BN (F-43m), N on B's site, in its lowest form at each charge by r2SCAN meta-GGA (remark: not checked against measurements) -> isotropic elastic dipole in charge state +2 with the Fermi level at the VBM (positive for lattice expansion) 0.7 eV